First-principles data

LAK + defect scattering theory predicts that Si replacing Al in intermetallic Al3Zr (I4/mmm) (the 4c Al site, D023 structure) (remark: not checked against measurements) has an average residual resistivity per at.% over crystal directions, dilute limit of 1.75 μΩ cm per at.%. DD-r2SCAN gives Sr replacing Hf in monoclinic HfO2 (net spin 2 μB at charge +2 and 1 μB at charge +1, in a metastable form at charge +2) (remark: the host also self-traps holes; such values missed their lab check) a vertical absorption energy for exciting a valence band electron to the defect at charge +2 of 2.18 eV. scalar-relativistic Hartree-Fock predicts that an isolated Tc⁰–W⁰ atom pair (lowest electronic state found, relative to the separate atoms) (remark: not checked against measurements) has an interaction energy at a separation of 0.35 Å of 10617.4 eV, an interaction energy at a separation of 0.4 Å of 7268.2 eV, an interaction energy at a separation of 0.45 Å of 5069.4 eV, an interaction energy at a separation of 0.5 Å of 3562.9 eV, an interaction energy at a separation of 0.6 Å of 1891.7 eV and an interaction energy at a separation of 0.7 Å of 1080.0 eV. DFT (r2SCAN) gives Fd-3m Si_(1−x)In_x with x = 1.85% (9.2×10²⁰ substitutional In atoms per cm³) (periodic array of neutral dopants, at the undoped r2SCAN lattice, no spin-orbit coupling) (remark: not checked against measurements) an Ev(doped) − Ev(undoped) for the lowest sublevel of the split edge of -0.467 eV, a spectral weight of the lowest sublevel of the split valence band edge of 27 %, a shift caused by doping in the second lowest of the levels split from the top of the valence band of 0.302 eV and a Bloch spectral weight of the second level of the split VBM in order of increasing energy of 71 %.